Calculations on an O atom (neighbours In at 2.07 Å (which has 5 O), In at 2.11 Å (5 O), In at 2.12 Å (6 O)) in a-InGaZnO4 at a low density of 5.24 g/cm³ (sample 1, generated by quenching, no defect introduced, smeared by 1 eV, energy axis anchored to the peak position measured for ZnO) with r2SCAN with half a core hole (remark: not checked against measurements; a learned potential made the glass) yield an O K-edge XANES peak height (absolute cross section, peak 1 of 3) of 0.95 Mb, an oxygen K-edge photoabsorption cross section at peak 2 of 3 of 1.03 Mb and a peak absorption cross section σ_peak at the oxygen K edge (3rd peak out of 3) of 0.54 Mb.